tetragonal Pd₅CdP (P4/mmm, no. 123), As dopant on a P site (As(P)), 1/4 substitution / DFT (PBEsol) / substitution energy E_sub 0.72 eV
YPtPdIn (F-43m), Cu substituting for Pt, 1 in 8 / PET-MAD-S 1.6 (machine-learned potential) / substitution energy E_sub 1.48 eV
vacancy-ordered double perovskite Cs2TeBr6 (Fm-3m), S substituting for Br, 1 in 24 / hybrid DFT (HSE06) / substitution energy E_sub 2.36 eV
AgAuS2 (P-1), Cd substituting for Ag, 1 in 9 / r2SCAN+rVV10 (remark: doubtful: it includes the strain energy of another functional's geometry) / substitution energy E_sub -0.81 eV
K2NiF4-type Ca2SiO4 (I4/mmm), V substituting for Ca, 1 in 10 / DFT (PBEsol) / substitution energy E_sub 4.65 eV
permingeatite (Cu₃SbSe₄), Nb dopant on a Sb site (Nb(Sb)), 1/4 substitution / DFT (r2SCAN) / substitution energy E_sub -1.68 eV
orthorhombic Ta₂O₅ (tantala) (Cmmm, no. 65), As dopant on a Ta site (As(Ta)), 1/12 substitution / DFT (PBEsol) / substitution energy E_sub 6.65 eV
antiferrodistortive STO, Nb dopant on a Ti site (Nb(Ti)), 1/8 substitution / DFT (PBEsol) / substitution energy E_sub 1.09 eV